With DFT-r2SCAN, we obtain for ZnMgO<sub>2</sub> in #166 an energy relative to the Pna21 phase of -1.57 meV/atom.